compound; system; theory; remark; log10 of the net rate per site in s⁻¹, ignoring competing reactions (150 °C); log10 of the net rate per site in s⁻¹, ignoring competing reactions (250 °C); log10 of the net rate per site in s⁻¹, ignoring competing reactions (350 °C); log10 of the net rate per site in s⁻¹, ignoring competing reactions (450 °C)
a-SiO2 with a surface OH coverage of 4.1 per nm²; "reaction C4H7O2* + H2 → nPrCOOH + H* at a full inhibitor layer of butanoic acid (bound by nPrCOOH + OH* → C4H7O2* + H2O; 3.4 per nm²), 1.45 nm² cell, gas at 10 Pa"; transition-state theory on ωB97M-V//r2SCAN+rVV10; "r2SCAN+rVV10 missed its lab check on layers' densities and losses; a lower path may exist; one patch of a glass that a learned potential made; the loss may only thin the layer; the saddle covers only part of the step; the slab has a lower form"; -17.5; -13.8; -11.2; -9.4